Computed values

According to v2-sregTM, Sc$_6$RuTe$_2$ in P31m, trigonal has a density of states within about 0.4 eV of the Fermi level of 0.950 states/eV per atom.